Calculated properties

ωB97X-D3(BJ) gives gaseous Pt(MeCp)(CH3)2(NH2) an electric dipole moment of 1.46 D.